First-principles data

We ran the mean of r²SCAN and BEEF-vdW on O/Ir/Ir/Rh(111) at -3.7% strain and found that its E_ads(O) at 1/4 ML is -1.39 eV, its differential O adsorption energy from 1/4 to 1/2 ML is -1.04 eV, its work function change at 1/4 ML is 0.46 eV, its perpendicular stretch frequency ν⊥ of O adatoms at 1/4 ML is 530 cm⁻¹ and its layer inversion energy for the two outermost layers under adsorbed oxygen is 0.00 eV/atom.
We ran r²SCAN (free layers: 2, k points: 12, layers: 4) on oxygen on Os(0001) at +10% strain and found that its E_ads(O) at 1/4 ML is -3.56 eV and its perpendicular stretch frequency ν⊥ of O adatoms at 1/4 ML is 360 cm⁻¹.